First-principles data

| compound | theory | remark | forward activation barrier from the adsorbed reactant [eV] |
|---|---|---|---|
| elementary step Ru(CH3)Cl3* + * → RuCl3* + CH3* on Ru(0001) | RPBE//rev-vdW-DF2 | further bonds break past the saddle | 0.55 |